Within r2SCAN+rVV10 shifted to the HSE06 gap, tetragonal InCsCl₂F₂ in P4/mmm, tetragonal is found to have a refractive index at long wavelengths of 1.62, an electronic permittivity of 2.63, a refractive index at 589 nm of 1.64, a birefringence at long wavelengths of 0.082, a birefringence at 589 nm of 0.091 and a Abbe number of 48.